Simulation summary

revTPSS gives an ultrathin sheet of arsenic (uniaxially strained in-plane by +3%, normal to a shortest lattice vector, remaining dimensions unchanged) a reciprocal of the direction-averaged inverse hole effective mass of 0.143 mₑ, an E_strain of 2.420 meV atom⁻¹ and a σ2D (uniaxial, tensile positive) of 0.603 N/m.
DFT-PBEsol predicts that orthorhombic W₂CoB₂ [Immm] (under an applied pressure of 2 GPa) has a density of states within about 0.2 eV of the Fermi energy of 0.474 states/eV per atom.